Q: What does DFT-HSE06 give for Ir substituting for Ta in KTaO3 (space group Pm-3m) (1 in 7) (remark: doubtful: it includes the strain energy of another functional's geometry)?
A: The substitution energy is 9.44 eV.

Task: estimate the optB88-vdW result for orthorhombic Sr₂CaGa₂Ge₂(010) surface (space group Immm, orthorhombic) (9.2 Å film) (remark: doubtful: it includes the strain energy of another functional's geometry).
Answer: γ_surf 0.96 J/m2

Q: What does DFT-PBEsol give for substitutional Au on the Ag site (site 2 of 3) in trigonal Ag₂Cu (space group P3̄m1, trigonal) (1 in 24)?
A: The DOS within ~0.4 eV of E_F is 0.279 states/eV per atom.

Q: What does DFT-r2SCAN give for substitutional Sb on the Si site (site 3 of 3) in tetragonal Co₂Ni₃Si₁₀ (space group I4/mmm, tetragonal) (5% Sb)?
A: The DOS within ~0.4 eV of E_F is 0.173 states/eV per atom.